{"compound": "unsupported 8-cation-layer (101) slab cleaved from ferroelectric o-ZrO₂ (Pca21)", "system": "polarization along c, HF adsorbed on both sides, 1 per side per 37 Å² surface cell", "method": "LDA on r2SCAN+rVV10 geometries", "remark": "not checked against measurements; it may have no barrier to the lower form; sensitive to the arrangement of H; only metastable", "vacuum level at the polarization's positive face minus that at its negative face [eV]": -1.80}